Within PBE+D3(BJ), ordered LaCl1.5Br1.5 (Pm) (remark: doubtful: it includes the strain energy of another functional's geometry) is found to have a heat of formation of -2.49 eV atom⁻¹.
An atomically thin sheet of WMoS2Te2 (Cm) (1 layer) was studied in r2SCAN+D3(BJ), where its heat of formation equals -0.44 eV atom⁻¹.
Within PET-OMAD-S (machine-learned potential), ordered Sn0.2Si0.3Ge0.5 (Imm2) is found to have a heat of formation of 0.05 eV atom⁻¹.
NbCo2Al (P4/mmm) was studied in GGA-PBE, where its heat of formation equals -0.36 eV atom⁻¹.
Within DFT-LDA, Cs2CdS2O6 (R-3m) (remark: doubtful: it includes the strain energy of another functional's geometry) is found to have a heat of formation of -1.81 eV atom⁻¹.
Ta3Al3C5 (tantalum aluminum carbide) (Cm) was studied in MACE-MPA-0 (machine-learned potential), where its heat of formation equals -0.17 eV atom⁻¹.
wurtzite SiGe (P63mc) was studied in GGA-PBE, where its heat of formation equals 0.05 eV atom⁻¹.
PtPd3Ge4 (Cmc21) was studied in GGA-PBEsol, where its heat of formation equals -0.52 eV atom⁻¹.
the Au-Ag compound Au5Ag (C2/m) was studied in MACE-MPA-0 (machine-learned potential), where its heat of formation equals -0.02 eV atom⁻¹.
MgZn2Te3 (Imm2) was studied in r2SCAN+D3(BJ), where its heat of formation equals -0.69 eV atom⁻¹.
ordered Cd0.5Hg0.5S (P3m1) was studied in DFT-LDA (remark: doubtful: it includes the strain energy of another functional's geometry), where its heat of formation equals -0.46 eV atom⁻¹.
ordered In0.75Al0.25As (Pm) was studied in PET-OMat-S (machine-learned potential), where its heat of formation equals -0.28 eV atom⁻¹.
MgCd2O3 (magnesium cadmium oxide) (Cm) was studied in GGA-PBEsol (remark: doubtful: it includes the strain energy of another functional's geometry), where its heat of formation equals -1.53 eV atom⁻¹.
Within GGA-PBE, ordered AlP0.5Sb0.5 (R3m) is found to have a heat of formation of -0.31 eV atom⁻¹.
HfTi7Si8 (Pm) was studied in r2SCAN meta-GGA, where its heat of formation equals -0.80 eV atom⁻¹.
Within GGA-PBE, Hf6TaC7 (C2/m) is found to have a heat of formation of -0.98 eV atom⁻¹.